Relaxed structures from a DFT study of Nb at the coincidence interface of Ru(0001) with β-Si3N4(0001)

They can include metastable forms and reference structures, such as a clean host or a free molecule. Learned potentials proposed many of the starting structures, and made any amorphous part.

A slab (N96NbRu150Si72), relaxed in r2SCAN with the first 67 atoms held:
319
Lattice="13.5215 0 0 -6.7608 11.71 0 0 0 35.77" pbc="T T F"
N 11.282 1.07 15.294
N 2.063 1.39 15.295
N 6.953 1.432 15.294
N 4.525 4.998 15.295
N 0.169 5.326 15.295
N 8.827 5.316 15.28
N -2.257 8.893 15.28
N 2.044 9.211 15.294
N 6.948 9.215 15.28
Si 5.221 1.648 15.429
Si -1.186 2.462 15.429
Si 9.543 3.704 15.356
Si -1.563 5.524 15.421
Si 5.563 6.399 15.421
Si 2.723 7.604 15.429
Si 5.194 9.401 15.356
Si -1.219 10.318 15.356
Si -4.003 11.5 15.421
N 4.496 0.027 15.486
N -2.228 3.9 15.486
N 4.488 7.787 15.486
N 9.013 0.001 16.692
Si 10.805 0.17 16.692
Si 7.971 1.469 16.692
N 8.974 2.833 16.679
N 2.252 3.904 16.69
Si 8.375 6.158 16.708
N -4.508 7.808 16.66
Si -2.761 8.08 16.708
Si 7.904 9.185 16.708
Si 1.502 10.075 16.692
N -0.181 10.261 16.679
N 4.724 10.329 16.679
Si 1.597 2.174 16.758
N -0.166 2.264 16.848
N 4.882 2.631 16.848
Si 4.079 4.202 16.758
Si 1.082 5.337 16.758
N 2.041 6.818 16.848
N -2.109 6.414 16.856
N 6.606 6.427 16.856
N -4.501 10.583 16.856
Ru -3.128 5.488 18.645
Ru 6.313 7.772 18.645
Ru -3.189 10.163 18.645
Ru 2.24 0.791 18.666
Ru -0.457 0.888 18.69
Ru 6.22 3.066 18.69
Ru 9.002 3.11 18.708
Ru 4.955 5.45 18.666
Ru 7.588 5.405 18.734
Ru -0.438 5.472 18.666
Ru -1.716 7.775 18.734
Ru 0.995 7.76 18.69
Ru -0.434 10.147 18.708
Ru -5.877 10.243 18.734
Ru 4.95 10.166 18.708
Ru 4.944 0.763 18.763
Ru 3.578 3.05 18.85
Ru -1.814 3.144 18.763
Ru 0.849 3.183 18.85
Ru 2.329 5.48 18.85
Ru -4.508 7.808 18.815
Ru 3.627 7.806 18.763
Ru 7.614 0.785 18.866
Ru 10.392 0.82 18.866
Ru 2.272 10.108 18.866
Nb 6.839 11.39 6.118
N 4.413 0.026 6.496
N 11.255 3.88 6.516
N 4.526 7.812 6.496
Si 5.17 9.523 6.603
Si -4.178 11.469 6.647
N 11.726 0.918 6.748
N 6.921 1.426 6.708
N 4.512 4.963 6.714
N 0.197 5.268 6.689
N 8.8 5.343 6.682
N -2.258 8.88 6.689
N 2.069 9.221 6.685
N 1.562 1.165 6.82
Si 9.552 3.957 6.939
Si -1.381 5.358 6.944
Si 2.841 7.836 6.927
N 6.928 9.56 6.851
Si -1.492 10.272 6.925
Si 5.332 1.415 6.96
Si -1.359 2.483 7.019
Si 5.293 6.344 6.961
N 9.048 0.034 7.993
Si 7.958 1.423 8.03
N 2.25 3.867 8.032
Si 1.217 5.31 8.039
Si 8.281 6.2 8.043
N 9.002 7.801 8.04
Si -2.758 8.012 8.033
Si 1.55 10.109 8.012
Si 10.809 0.151 8.074
Si 1.495 2.281 8.12
N 9.088 2.832 8.124
Si 4.005 4.084 8.052
N -2.072 6.347 8.143
N 6.522 6.456 8.146
N 2.29 6.739 8.132
N -0.238 10.352 8.111
N 4.645 2.421 8.158
Si 8.023 9.241 8.153
N 4.643 10.23 8.173
N -4.416 10.613 8.21
N -0.238 2.649 8.26
N 1.968 9.24 9.545
N 11.298 1.027 9.564
N 1.99 1.421 9.587
N 7.009 1.484 9.557
Si 5.242 1.618 9.622
Si 9.482 3.741 9.61
N 11.248 3.927 9.574
N 4.533 4.9 9.569
N 8.723 5.329 9.552
N 0.246 5.386 9.564
Si -1.511 5.542 9.622
Si 5.529 6.36 9.619
Si 2.716 7.636 9.605
N 4.485 7.791 9.551
N -2.217 8.804 9.555
N 6.99 9.255 9.586
Si 5.224 9.411 9.572
Si -1.207 10.259 9.593
Si -4.002 11.529 9.603
N -2.232 11.709 9.565
Si -1.238 2.491 9.682
N 9.016 0.001 10.992
Si 10.774 0.176 11.002
Si 7.976 1.428 10.998
Si 1.541 2.291 11.026
N 4.738 2.473 11.048
N 9.009 2.868 11.024
N 2.251 3.906 11.009
Si 4.01 4.087 11.011
Si 1.214 5.337 11.008
Si 8.287 6.202 10.996
N -2.022 6.382 11.046
N 6.526 6.37 11.042
N 2.24 6.776 11.04
N -4.508 7.81 10.993
Si -2.752 7.997 10.996
Si 7.977 9.244 11.015
Si 1.535 10.095 10.992
N -0.224 10.273 11.021
N 4.74 10.274 11.018
N -0.226 2.476 11.079
N -4.506 10.679 11.051
N 11.287 1.029 12.447
N 6.986 1.454 12.444
N 8.77 5.329 12.434
N -2.238 8.841 12.437
N 2.009 9.228 12.441
N 6.985 9.259 12.449
N 4.506 0.004 12.498
N 2.014 1.423 12.464
Si 5.224 1.618 12.5
Si -1.215 2.473 12.521
Si 9.51 3.722 12.468
N -2.253 3.906 12.499
N 4.521 4.936 12.455
N 0.223 5.356 12.454
Si -1.535 5.521 12.497
Si 5.543 6.378 12.495
Si 2.746 7.621 12.494
N 4.505 7.804 12.493
Si 5.222 9.421 12.461
Si -1.215 10.286 12.463
Si -4.011 11.524 12.497
N 9.013 0 13.908
Si 10.775 0.179 13.883
Si 7.975 1.436 13.881
Si 1.54 2.289 13.9
N 4.738 2.486 13.941
N 9.017 2.868 13.891
N 2.252 3.906 13.918
Si 4.011 4.095 13.894
Si 1.209 5.335 13.894
Si 8.296 6.196 13.872
N -2.03 6.382 13.938
N 6.538 6.375 13.937
N 2.24 6.768 13.938
N -4.507 7.808 13.891
Si -2.752 7.995 13.872
Si 7.977 9.236 13.877
Si 1.528 10.092 13.879
N -0.232 10.281 13.891
N 4.731 10.272 13.892
N -4.51 10.667 13.941
N -0.217 2.464 13.951
Ru 0.914 1.539 20.808
Ru 3.59 1.502 20.829
Ru 6.286 1.566 20.815
Ru 11.733 1.576 20.816
Ru -0.495 3.943 20.829
Ru 4.968 3.925 20.808
Ru 7.648 3.888 20.795
Ru 10.34 3.92 20.768
Ru 0.873 6.242 20.806
Ru 9.008 6.203 20.791
Ru 3.66 6.261 20.828
Ru -3.118 8.604 20.791
Ru -0.434 8.584 20.795
Ru 2.259 8.563 20.817
Ru 4.985 8.6 20.769
Ru 7.627 8.61 20.791
Ru -1.807 10.896 20.767
Ru 6.304 10.946 20.794
Ru 8.991 1.581 20.888
Ru 2.252 3.902 20.854
Ru -1.828 6.235 20.871
Ru 6.312 6.271 20.871
Ru -4.49 10.912 20.87
Ru 0.894 10.898 20.888
Ru 3.634 10.937 20.889
Ru 2.248 0.775 22.945
Ru 0.883 3.119 22.949
Ru 3.617 3.112 22.948
Ru -0.457 5.473 22.944
Ru 2.256 5.484 22.948
Ru 4.963 5.466 22.944
Ru 7.664 5.462 22.939
Ru 10.348 5.461 22.947
Ru -1.802 7.812 22.94
Ru 6.311 7.825 22.947
Ru -3.144 10.141 22.947
Ru 7.656 10.15 22.94
Ru 4.961 0.766 22.965
Ru 7.645 0.778 22.958
Ru 10.368 0.797 22.958
Ru 13.065 0.785 22.954
Ru 6.306 3.119 22.953
Ru 9.012 3.146 22.954
Ru 11.701 3.129 22.964
Ru -4.509 7.808 22.959
Ru 0.906 7.81 22.953
Ru 3.615 7.82 22.965
Ru -0.471 10.139 22.955
Ru 2.264 10.142 22.958
Ru 4.976 10.141 22.955
Ru 0.903 1.563 25.111
Ru 3.601 1.561 25.109
Ru 6.306 1.564 25.115
Ru 9.011 1.562 25.114
Ru 11.721 1.562 25.115
Ru -0.451 3.905 25.109
Ru 2.252 3.903 25.088
Ru 4.953 3.905 25.111
Ru 7.658 3.905 25.107
Ru 10.361 3.907 25.112
Ru -1.807 6.245 25.115
Ru 0.898 6.242 25.111
Ru 3.605 6.242 25.11
Ru 6.31 6.248 25.114
Ru 9.01 6.244 25.103
Ru -3.155 8.586 25.102
Ru -0.453 8.585 25.107
Ru 2.25 8.581 25.114
Ru 4.96 8.589 25.113
Ru 7.661 8.589 25.102
Ru -4.507 10.925 25.116
Ru -1.806 10.924 25.113
Ru 0.901 10.927 25.115
Ru 3.604 10.93 25.116
Ru 6.311 10.93 25.109
Ru -0.45 0.78 27.248
Ru 2.252 0.78 27.237
Ru 4.955 0.778 27.25
Ru 7.66 0.779 27.24
Ru 10.364 0.779 27.241
Ru 0.899 3.122 27.241
Ru 3.603 3.12 27.241
Ru 6.307 3.123 27.248
Ru 9.011 3.123 27.241
Ru -0.453 5.463 27.237
Ru 2.252 5.463 27.24
Ru 4.956 5.463 27.236
Ru 7.661 5.465 27.239
Ru 10.362 5.466 27.242
Ru -1.807 7.806 27.24
Ru 0.898 7.803 27.249
Ru 6.311 7.807 27.242
Ru -3.158 10.144 27.242
Ru -0.453 10.145 27.241
Ru 2.252 10.147 27.242
Ru 4.957 10.149 27.241
Ru 7.661 10.145 27.24
Ru 11.716 3.123 27.251
Ru 3.606 7.805 27.251
Ru 9.012 7.805 27.253
Ru 0.899 1.564 29.289
Ru 3.604 1.558 29.288
Ru 6.309 1.562 29.288
Ru 9.012 1.56 29.288
Ru 11.718 1.559 29.288
Ru -0.453 3.901 29.288
Ru 2.253 3.902 29.281
Ru 4.953 3.9 29.288
Ru 7.661 3.902 29.287
Ru 10.363 3.904 29.288
Ru -1.804 6.244 29.293
Ru 0.903 6.243 29.288
Ru 3.604 6.244 29.288
Ru 6.307 6.243 29.293
Ru 9.012 6.244 29.29
Ru -3.157 8.586 29.29
Ru -0.454 8.586 29.288
Ru 2.25 8.583 29.288
Ru 4.959 8.587 29.288
Ru 7.66 8.585 29.29
Ru -4.51 10.93 29.294
Ru -1.806 10.925 29.288
Ru 0.9 10.928 29.288
Ru 3.603 10.929 29.289
Ru 6.309 10.926 29.287

A slab (N96NbRu150Si72), relaxed in r2SCAN with the first 67 atoms held:
319
Lattice="13.5215 0 0 -6.7608 11.71 0 0 0 35.77" pbc="T T F"
N 11.282 1.07 15.294
N 2.063 1.39 15.295
N 6.953 1.432 15.294
N 4.525 4.998 15.295
N 0.169 5.326 15.295
N 8.827 5.316 15.28
N -2.257 8.893 15.28
N 2.044 9.211 15.294
N 6.948 9.215 15.28
Si 5.221 1.648 15.429
Si -1.186 2.462 15.429
Si 9.543 3.704 15.356
Si -1.563 5.524 15.421
Si 5.563 6.399 15.421
Si 2.723 7.604 15.429
Si 5.194 9.401 15.356
Si -1.219 10.318 15.356
Si -4.003 11.5 15.421
N 4.496 0.027 15.486
N -2.228 3.9 15.486
N 4.488 7.787 15.486
N 9.013 0.001 16.692
Si 10.805 0.17 16.692
Si 7.971 1.469 16.692
N 8.974 2.833 16.679
N 2.252 3.904 16.69
Si 8.375 6.158 16.708
N -4.508 7.808 16.66
Si -2.761 8.08 16.708
Si 7.904 9.185 16.708
Si 1.502 10.075 16.692
N -0.181 10.261 16.679
N 4.724 10.329 16.679
Si 1.597 2.174 16.758
N -0.166 2.264 16.848
N 4.882 2.631 16.848
Si 4.079 4.202 16.758
Si 1.082 5.337 16.758
N 2.041 6.818 16.848
N -2.109 6.414 16.856
N 6.606 6.427 16.856
N -4.501 10.583 16.856
Ru -3.128 5.488 18.645
Ru 6.313 7.772 18.645
Ru -3.189 10.163 18.645
Ru 2.24 0.791 18.666
Ru -0.457 0.888 18.69
Ru 6.22 3.066 18.69
Ru 9.002 3.11 18.708
Ru 4.955 5.45 18.666
Ru 7.588 5.405 18.734
Ru -0.438 5.472 18.666
Ru -1.716 7.775 18.734
Ru 0.995 7.76 18.69
Ru -0.434 10.147 18.708
Ru -5.877 10.243 18.734
Ru 4.95 10.166 18.708
Ru 4.944 0.763 18.763
Ru 3.578 3.05 18.85
Ru -1.814 3.144 18.763
Ru 0.849 3.183 18.85
Ru 2.329 5.48 18.85
Ru -4.508 7.808 18.815
Ru 3.627 7.806 18.763
Ru 7.614 0.785 18.866
Ru 10.392 0.82 18.866
Ru 2.272 10.108 18.866
N 4.443 0.043 6.472
N 11.275 3.881 6.515
N 4.513 7.792 6.479
Nb 6.933 11.297 6.525
Si 5.179 9.483 6.56
Si -4.138 11.55 6.563
N 6.941 1.435 6.707
N 4.532 4.954 6.709
N 0.217 5.281 6.689
N 8.813 5.331 6.688
N -2.29 8.913 6.71
N 2.091 9.236 6.69
N 11.714 0.935 6.769
N 1.663 1.268 6.795
N 6.927 9.354 6.848
Si 5.352 1.438 6.949
Si 9.573 3.948 6.943
Si -1.362 5.354 6.942
Si 2.838 7.835 6.924
Si -1.483 10.286 6.925
Si -1.336 2.482 7.006
Si 5.305 6.338 6.956
N 9.058 0.034 8.004
Si 7.968 1.424 8.037
Si 1.226 5.326 8.046
Si -2.745 8 8.041
Si 1.557 10.117 8.017
Si 10.819 0.17 8.073
Si 1.528 2.32 8.117
N 9.098 2.828 8.131
N 2.269 3.903 8.054
Si 4.019 4.095 8.055
Si 8.291 6.177 8.051
N -2.05 6.349 8.139
N 6.531 6.448 8.147
N 2.291 6.753 8.136
N 9.03 7.771 8.069
N 4.724 10.262 8.148
N -0.233 10.351 8.112
N -4.597 10.685 8.136
N 4.65 2.426 8.151
Si 8.007 9.159 8.155
N -0.217 2.652 8.257
N 4.49 7.799 9.54
N 1.979 9.249 9.546
N -2.27 11.693 9.524
N 11.304 1.033 9.571
N 1.99 1.447 9.591
N 7 1.473 9.558
Si 5.228 1.608 9.613
Si 9.492 3.735 9.615
N -2.264 3.928 9.571
N 4.544 4.905 9.573
N 8.727 5.318 9.562
N 0.251 5.392 9.567
Si -1.503 5.541 9.623
Si 5.537 6.365 9.619
Si 2.722 7.644 9.606
N -2.228 8.808 9.556
N 6.995 9.218 9.598
Si 5.239 9.413 9.57
Si -1.218 10.259 9.589
Si -4.058 11.548 9.575
Si -1.226 2.493 9.677
N 9.017 0.003 10.994
Si 10.776 0.18 11.004
Si 7.972 1.427 11
Si 1.541 2.303 11.033
N 4.733 2.467 11.041
N 9.011 2.864 11.026
N 2.255 3.914 11.015
Si 4.014 4.088 11.01
Si 1.218 5.343 11.011
Si 8.289 6.197 11.001
N -2.018 6.383 11.044
N 6.529 6.372 11.044
N 2.244 6.782 11.039
N -4.505 7.805 11.002
Si -2.753 7.993 11
Si 7.977 9.234 11.023
Si 1.534 10.1 10.993
N -0.23 10.278 11.014
N 4.747 10.277 11.012
N -4.522 10.683 11.03
N -0.224 2.482 11.082
N 11.289 1.029 12.449
N 6.984 1.454 12.444
N 8.77 5.326 12.438
N -2.239 8.842 12.437
N 2.006 9.23 12.44
N 4.503 0.003 12.485
N 2.014 1.425 12.464
Si 5.222 1.617 12.497
Si -1.214 2.474 12.521
Si 9.51 3.72 12.47
N -2.253 3.907 12.498
N 4.526 4.934 12.455
N 0.225 5.36 12.454
Si -1.534 5.521 12.498
Si 5.545 6.378 12.496
Si 2.747 7.624 12.494
N 4.506 7.805 12.49
N 6.986 9.258 12.452
Si 5.224 9.422 12.46
Si -1.217 10.286 12.46
Si -4.014 11.525 12.486
N 9.012 0 13.908
Si 10.775 0.179 13.884
Si 7.974 1.435 13.882
Si 1.541 2.288 13.901
N 4.736 2.484 13.938
N 9.017 2.866 13.892
N 2.252 3.907 13.917
Si 4.012 4.094 13.895
Si 1.209 5.335 13.895
Si 8.296 6.196 13.875
N -2.03 6.382 13.937
N 6.539 6.376 13.937
N 2.241 6.768 13.937
N -4.507 7.808 13.892
Si -2.753 7.995 13.873
Si 7.977 9.237 13.88
Si 1.527 10.093 13.88
N -0.233 10.283 13.888
N 4.731 10.272 13.89
N -4.509 10.668 13.934
N -0.217 2.465 13.951
Ru 0.915 1.537 20.807
Ru 3.59 1.501 20.829
Ru 6.286 1.564 20.815
Ru 11.734 1.574 20.816
Ru -0.495 3.941 20.829
Ru 4.968 3.924 20.808
Ru 7.649 3.886 20.795
Ru 10.34 3.918 20.768
Ru 0.873 6.24 20.807
Ru 9.008 6.201 20.79
Ru 3.661 6.26 20.828
Ru -3.117 8.602 20.791
Ru -0.433 8.583 20.795
Ru 2.26 8.561 20.817
Ru 4.985 8.598 20.769
Ru 7.627 8.609 20.79
Ru -1.806 10.895 20.767
Ru 6.304 10.944 20.794
Ru 8.991 1.579 20.888
Ru 2.252 3.9 20.853
Ru -1.828 6.233 20.871
Ru 6.312 6.269 20.871
Ru -4.489 10.911 20.87
Ru 0.894 10.897 20.887
Ru 3.634 10.935 20.889
Ru 2.248 0.771 22.944
Ru 0.883 3.115 22.949
Ru 3.618 3.108 22.948
Ru -0.456 5.469 22.944
Ru 2.256 5.48 22.948
Ru 4.964 5.463 22.944
Ru 7.665 5.459 22.939
Ru 10.349 5.457 22.946
Ru -1.802 7.809 22.94
Ru 6.312 7.822 22.947
Ru -3.144 10.137 22.947
Ru 7.656 10.147 22.94
Ru 4.962 0.762 22.965
Ru 7.646 0.774 22.958
Ru 10.369 0.793 22.958
Ru 13.066 0.782 22.954
Ru 6.307 3.115 22.953
Ru 9.012 3.142 22.954
Ru 11.702 3.125 22.964
Ru 0.907 7.806 22.953
Ru 3.616 7.816 22.965
Ru 9.013 7.804 22.959
Ru -0.471 10.135 22.954
Ru 2.265 10.138 22.957
Ru 4.976 10.138 22.955
Ru 0.904 1.558 25.111
Ru 3.602 1.556 25.109
Ru 6.306 1.559 25.114
Ru 9.012 1.557 25.114
Ru 11.722 1.556 25.115
Ru -0.45 3.9 25.109
Ru 2.253 3.898 25.088
Ru 4.954 3.9 25.111
Ru 7.659 3.9 25.107
Ru 10.362 3.902 25.112
Ru -1.806 6.24 25.115
Ru 0.899 6.236 25.111
Ru 3.606 6.237 25.11
Ru 6.311 6.242 25.114
Ru 9.011 6.239 25.103
Ru -3.154 8.58 25.102
Ru -0.452 8.579 25.107
Ru 2.251 8.576 25.114
Ru 4.961 8.584 25.113
Ru 7.662 8.584 25.102
Ru -4.506 10.92 25.116
Ru -1.805 10.919 25.113
Ru 0.902 10.921 25.115
Ru 3.605 10.924 25.115
Ru 6.312 10.924 25.109
Ru 2.253 0.773 27.237
Ru 4.956 0.771 27.25
Ru 7.662 0.773 27.24
Ru 10.365 0.773 27.24
Ru 13.073 0.773 27.248
Ru 0.901 3.115 27.241
Ru 3.605 3.114 27.241
Ru 6.308 3.116 27.248
Ru 9.012 3.116 27.241
Ru -0.452 5.456 27.236
Ru 2.253 5.457 27.24
Ru 4.957 5.457 27.236
Ru 7.663 5.458 27.239
Ru 10.363 5.459 27.242
Ru -1.806 7.799 27.24
Ru 0.899 7.796 27.249
Ru 6.312 7.8 27.242
Ru -3.156 10.137 27.242
Ru -0.451 10.138 27.241
Ru 2.253 10.14 27.241
Ru 4.959 10.142 27.241
Ru 7.662 10.138 27.24
Ru 11.717 3.116 27.251
Ru 3.607 7.798 27.251
Ru 9.013 7.799 27.253
Ru 0.9 1.556 29.289
Ru 3.605 1.551 29.288
Ru 6.31 1.555 29.288
Ru 9.013 1.552 29.288
Ru 11.719 1.551 29.288
Ru -0.452 3.894 29.288
Ru 2.254 3.894 29.28
Ru 4.954 3.892 29.288
Ru 7.663 3.895 29.287
Ru 10.364 3.897 29.287
Ru -1.803 6.236 29.293
Ru 0.904 6.235 29.288
Ru 3.605 6.237 29.288
Ru 6.308 6.236 29.293
Ru 9.013 6.236 29.29
Ru -3.155 8.578 29.29
Ru -0.453 8.579 29.288
Ru 2.251 8.576 29.288
Ru 4.96 8.579 29.288
Ru 7.661 8.578 29.29
Ru -4.508 10.922 29.294
Ru -1.805 10.918 29.288
Ru 0.902 10.921 29.288
Ru 3.604 10.922 29.289
Ru 6.311 10.918 29.287

A slab (N96NbRu150Si72, net moment 1 μB), relaxed in r2SCAN with the first 67 atoms held:
319
Lattice="13.5215 0 0 -6.7608 11.71 0 0 0 35.77" pbc="T T F"
N 11.282 1.07 15.294
N 2.063 1.39 15.295
N 6.953 1.432 15.294
N 4.525 4.998 15.295
N 0.169 5.326 15.295
N 8.827 5.316 15.28
N -2.257 8.893 15.28
N 2.044 9.211 15.294
N 6.948 9.215 15.28
Si 5.221 1.648 15.429
Si -1.186 2.462 15.429
Si 9.543 3.704 15.356
Si -1.563 5.524 15.421
Si 5.563 6.399 15.421
Si 2.723 7.604 15.429
Si 5.194 9.401 15.356
Si -1.219 10.318 15.356
Si -4.003 11.5 15.421
N 4.496 0.027 15.486
N -2.228 3.9 15.486
N 4.488 7.787 15.486
N 9.013 0.001 16.692
Si 10.805 0.17 16.692
Si 7.971 1.469 16.692
N 8.974 2.833 16.679
N 2.252 3.904 16.69
Si 8.375 6.158 16.708
N -4.508 7.808 16.66
Si -2.761 8.08 16.708
Si 7.904 9.185 16.708
Si 1.502 10.075 16.692
N -0.181 10.261 16.679
N 4.724 10.329 16.679
Si 1.597 2.174 16.758
N -0.166 2.264 16.848
N 4.882 2.631 16.848
Si 4.079 4.202 16.758
Si 1.082 5.337 16.758
N 2.041 6.818 16.848
N -2.109 6.414 16.856
N 6.606 6.427 16.856
N -4.501 10.583 16.856
Ru -3.128 5.488 18.645
Ru 6.313 7.772 18.645
Ru -3.189 10.163 18.645
Ru 2.24 0.791 18.666
Ru -0.457 0.888 18.69
Ru 6.22 3.066 18.69
Ru 9.002 3.11 18.708
Ru 4.955 5.45 18.666
Ru 7.588 5.405 18.734
Ru -0.438 5.472 18.666
Ru -1.716 7.775 18.734
Ru 0.995 7.76 18.69
Ru -0.434 10.147 18.708
Ru -5.877 10.243 18.734
Ru 4.95 10.166 18.708
Ru 4.944 0.763 18.763
Ru 3.578 3.05 18.85
Ru -1.814 3.144 18.763
Ru 0.849 3.183 18.85
Ru 2.329 5.48 18.85
Ru -4.508 7.808 18.815
Ru 3.627 7.806 18.763
Ru 7.614 0.785 18.866
Ru 10.392 0.82 18.866
Ru 2.272 10.108 18.866
N 4.456 0.04 6.474
N 11.271 3.887 6.516
N 4.509 7.793 6.485
Nb 6.947 11.314 6.454
Si 5.174 9.491 6.568
Si -4.121 11.539 6.564
N 6.946 1.444 6.705
N 4.531 4.953 6.711
N 0.214 5.283 6.691
N 8.809 5.335 6.688
N -2.278 8.907 6.708
N 2.073 9.229 6.69
N 11.693 0.941 6.763
N 1.672 1.259 6.793
Si 5.358 1.438 6.949
Si 9.569 3.953 6.942
Si -1.364 5.358 6.942
Si 2.833 7.835 6.924
N 6.918 9.382 6.856
Si -1.475 10.281 6.925
Si -1.35 2.482 7.011
Si 5.3 6.34 6.957
N 9.053 0.034 8.007
Si 7.97 1.426 8.036
Si 1.226 5.323 8.046
Si 8.288 6.184 8.05
Si -2.748 8.004 8.04
Si 1.557 10.116 8.018
Si 10.816 0.164 8.071
Si 1.526 2.312 8.111
N 9.098 2.832 8.132
N 2.266 3.898 8.055
Si 4.017 4.093 8.054
N -2.054 6.349 8.142
N 6.528 6.449 8.149
N 2.291 6.75 8.139
N 9.024 7.779 8.066
N -0.232 10.354 8.117
N -4.561 10.676 8.14
N 4.653 2.425 8.152
Si 8.008 9.178 8.152
N 4.687 10.247 8.155
N -0.22 2.648 8.253
N 4.49 7.795 9.548
N 1.976 9.245 9.549
N -2.264 11.697 9.534
N 11.304 1.03 9.571
N 1.99 1.443 9.59
N 7.002 1.476 9.559
Si 5.231 1.61 9.614
Si 9.492 3.737 9.614
N -2.264 3.927 9.575
N 4.543 4.903 9.574
N 8.727 5.322 9.561
N 0.25 5.391 9.569
Si -1.504 5.541 9.622
Si 5.536 6.364 9.619
Si 2.722 7.642 9.607
N -2.227 8.809 9.558
N 6.993 9.229 9.597
Si 5.232 9.413 9.566
Si -1.217 10.261 9.59
Si -4.049 11.545 9.574
Si -1.226 2.489 9.675
N 9.017 0.003 10.998
Si 10.776 0.178 11.002
Si 7.973 1.427 10.998
Si 1.542 2.3 11.029
N 4.734 2.468 11.044
N 9.011 2.865 11.027
N 2.255 3.912 11.018
Si 4.013 4.088 11.009
Si 1.218 5.342 11.01
Si 8.289 6.198 11
N -2.019 6.383 11.046
N 6.529 6.372 11.046
N 2.243 6.78 11.042
N -4.506 7.807 11.004
Si -2.754 7.995 10.998
Si 7.976 9.238 11.019
Si 1.534 10.099 10.992
N -0.229 10.278 11.017
N 4.744 10.275 11.015
N -4.519 10.683 11.032
N -0.224 2.481 11.082
N 6.984 1.455 12.445
N 8.77 5.327 12.439
N -2.239 8.841 12.439
N 2.006 9.229 12.442
N 4.503 0.003 12.491
N 11.289 1.029 12.45
N 2.014 1.425 12.464
Si 5.222 1.617 12.497
Si -1.214 2.474 12.52
Si 9.51 3.72 12.469
N -2.253 3.907 12.502
N 4.526 4.934 12.456
N 0.224 5.359 12.456
Si -1.534 5.521 12.497
Si 5.544 6.378 12.496
Si 2.747 7.623 12.494
N 4.506 7.805 12.495
N 6.986 9.258 12.453
Si 5.223 9.422 12.459
Si -1.216 10.286 12.46
Si -4.014 11.525 12.485
N 9.012 0 13.912
Si 10.775 0.178 13.882
Si 7.974 1.436 13.88
Si 1.54 2.288 13.899
N 4.737 2.484 13.941
N 9.017 2.867 13.894
N 2.252 3.906 13.921
Si 4.012 4.094 13.893
Si 1.21 5.335 13.893
Si 8.296 6.197 13.873
N -2.03 6.382 13.939
N 6.539 6.375 13.939
N 2.24 6.768 13.939
N -4.507 7.808 13.895
Si -2.753 7.995 13.872
Si 7.978 9.238 13.878
Si 1.527 10.093 13.878
N -0.233 10.283 13.891
N 4.731 10.271 13.892
N -4.509 10.668 13.937
N -0.217 2.465 13.952
Ru 0.914 1.538 20.808
Ru 3.59 1.502 20.829
Ru 6.286 1.565 20.815
Ru 11.733 1.576 20.816
Ru -0.495 3.942 20.829
Ru 4.968 3.925 20.808
Ru 7.649 3.887 20.795
Ru 10.34 3.92 20.769
Ru 0.873 6.242 20.806
Ru 9.008 6.202 20.791
Ru 3.66 6.261 20.828
Ru -3.118 8.603 20.791
Ru -0.434 8.584 20.795
Ru 2.259 8.562 20.817
Ru 4.985 8.6 20.769
Ru 7.627 8.61 20.79
Ru -1.807 10.896 20.767
Ru 6.304 10.945 20.794
Ru 8.99 1.58 20.888
Ru 2.252 3.902 20.854
Ru -1.828 6.235 20.871
Ru 6.312 6.271 20.871
Ru -4.489 10.912 20.87
Ru 0.894 10.898 20.888
Ru 3.634 10.937 20.889
Ru 2.248 0.774 22.945
Ru 0.883 3.118 22.949
Ru 3.617 3.111 22.948
Ru -0.456 5.471 22.944
Ru 2.256 5.483 22.948
Ru 4.964 5.465 22.944
Ru 7.664 5.461 22.939
Ru 10.348 5.46 22.947
Ru -1.802 7.811 22.941
Ru 6.311 7.824 22.947
Ru -3.144 10.14 22.947
Ru 7.656 10.149 22.94
Ru 4.962 0.764 22.965
Ru 7.645 0.776 22.958
Ru 10.369 0.796 22.958
Ru 13.065 0.784 22.954
Ru 6.306 3.118 22.953
Ru 9.012 3.144 22.954
Ru 11.701 3.128 22.964
Ru 0.906 7.809 22.953
Ru 3.616 7.819 22.965
Ru 9.013 7.807 22.959
Ru -0.471 10.138 22.954
Ru 2.265 10.14 22.957
Ru 4.976 10.14 22.955
Ru 0.903 1.561 25.111
Ru 3.601 1.559 25.109
Ru 6.306 1.563 25.115
Ru 9.011 1.56 25.114
Ru 11.722 1.56 25.115
Ru -0.451 3.904 25.109
Ru 2.252 3.901 25.088
Ru 4.954 3.903 25.111
Ru 7.659 3.904 25.107
Ru 10.361 3.905 25.112
Ru -1.807 6.244 25.115
Ru 0.899 6.24 25.111
Ru 3.606 6.24 25.11
Ru 6.31 6.246 25.114
Ru 9.01 6.243 25.103
Ru -3.155 8.584 25.102
Ru -0.453 8.583 25.107
Ru 2.251 8.58 25.114
Ru 4.961 8.587 25.113
Ru 7.661 8.587 25.102
Ru -4.507 10.924 25.116
Ru -1.806 10.922 25.113
Ru 0.901 10.925 25.115
Ru 3.605 10.928 25.116
Ru 6.311 10.928 25.109
Ru -0.449 0.778 27.248
Ru 2.252 0.778 27.237
Ru 4.955 0.776 27.25
Ru 7.661 0.777 27.24
Ru 10.365 0.777 27.241
Ru 0.9 3.12 27.241
Ru 3.604 3.118 27.241
Ru 6.307 3.121 27.248
Ru 9.011 3.121 27.241
Ru -0.452 5.46 27.237
Ru 2.253 5.461 27.24
Ru 4.956 5.461 27.236
Ru 7.662 5.463 27.239
Ru 10.362 5.464 27.242
Ru -1.807 7.804 27.24
Ru 0.898 7.801 27.249
Ru 6.311 7.804 27.242
Ru -3.157 10.142 27.242
Ru -0.452 10.143 27.241
Ru 2.252 10.145 27.242
Ru 4.958 10.146 27.241
Ru 7.661 10.143 27.24
Ru 11.716 3.121 27.251
Ru 3.606 7.803 27.251
Ru 9.013 7.803 27.253
Ru 0.899 1.562 29.289
Ru 3.605 1.556 29.288
Ru 6.309 1.56 29.288
Ru 9.012 1.557 29.288
Ru 11.718 1.556 29.288
Ru -0.453 3.899 29.288
Ru 2.253 3.899 29.281
Ru 4.953 3.897 29.288
Ru 7.662 3.9 29.287
Ru 10.363 3.902 29.288
Ru -1.804 6.241 29.293
Ru 0.903 6.24 29.288
Ru 3.604 6.242 29.288
Ru 6.307 6.241 29.293
Ru 9.012 6.242 29.29
Ru -3.156 8.583 29.29
Ru -0.454 8.584 29.288
Ru 2.25 8.581 29.288
Ru 4.96 8.585 29.288
Ru 7.66 8.583 29.29
Ru -4.509 10.927 29.294
Ru -1.806 10.923 29.288
Ru 0.901 10.926 29.288
Ru 3.603 10.927 29.289
Ru 6.31 10.923 29.287
